Simulation summary

formula & case & theory & remark & log10(k∞,max/s⁻¹) at 200 °C & log10(k∞,max/s⁻¹) at 300 °C & log10(k∞,max/s⁻¹) at 400 °C \\
\hline
gas-phase reaction AsMe2(NHtBu) → AsMe2 + NHtBu & - & a collision-limit estimate on ωB97M(2)//PBE0-D3(BJ) & not checked against measurements & -10.5 & -5.2 & -1.5 \\
the gas-phase reaction MoO2(iPr-amd)2 → MoO2(iPr-amd) + iPr-amd & iPr-amd: N,N'-diisopropylacetamidinato & a collision-limit estimate on ωB97M-V//PBE0-D3(BJ) & not checked against measurements & -7.8 & -2.5 & 1.2 \\